- hexagonal cadmium sulfide, pressurized to 4 GPa: GGA-PBE relative volume variation -6.248 %
- LiZnB$_2$ [P$\bar{6}$m2, hexagonal], pressurized to 2 GPa: GGA-PBE relative volume variation -1.974 %
- Li$_2$SrSnS$_4$ [I$\bar{4}$2m, tetragonal], pressurized to 2 GPa: GGA-PBEsol relative volume variation -4.375 %
- hexagonal BaTiS3 [P63/mmc], at 3 GPa: GGA-PBE relative volume variation -5.881 %
- MoReP2Cl2 [P-6m2], at 4 GPa: PBE+D3(BJ) relative volume variation -5.175 %
- LaAgV2O6 [P4/mmm], at 2 GPa: GGA-PBE relative volume variation -1.022 %
- LaLuAl2O6 [I-42m], at 3 GPa: GGA-PBE relative volume variation -1.511 %
- TiNbO4 [P-4m2], at 7.5 GPa: GGA-PBE relative volume variation -4.644 %
- InGa$_4$Al$_3$Sb$_8$ [R3m, rhombohedral], pressurized to 4 GPa: GGA-PBEsol relative volume variation -6.492 %
- In2GaAlS6 [P-6m2], at 1 GPa: GGA-PBEsol relative volume variation -1.170 %
- GaBNAs [P$\bar{6}$m2, hexagonal], pressurized to 2 GPa: r2SCAN+D3(BJ) relative volume variation -7.989 %
- Rb$_4$PCl [P$\bar{6}$m2, hexagonal], pressurized to 0.5 GPa: GGA-PBEsol relative volume variation -3.768 %
- hcp magnesium, pressurized to 3 GPa: r²SCAN relative volume variation -6.345 %
- NaScO2 [I41/amd], at 4.5 GPa: GGA-PBEsol relative volume variation -3.390 %
- Ti$_3$Mo$_3$Al$_2$C$_4$ [P$\bar{3}$m1, trigonal], pressurized to 12 GPa: r²SCAN relative volume variation -5.277 %
- Cd$_3$B$_2$Ge$_3$C$_2$ [P$\bar{6}$m2, hexagonal], pressurized to 1.5 GPa: r²SCAN relative volume variation -1.563 %